{"formula": "SrGaSn2", "sg": "C2/c", "xc": "r2SCAN meta-GGA", "remark": "elastically unstable", "crystal density [g cm⁻³]": 5.86}
{"formula": "La2Pd4SnSb3", "sg": "P-4m2", "xc": "r2SCAN meta-GGA", "crystal density [g cm⁻³]": 8.64}
{"formula": "Ba2CuGa4Ge3", "sg": "P-4m2", "xc": "r2SCAN meta-GGA", "crystal density [g cm⁻³]": 6.26}
{"formula": "Ga₂Zn₆Mg", "sg": "No. 71", "xc": "r2SCAN meta-GGA", "remark": "elastically unstable", "crystal density [g cm⁻³]": 6.33}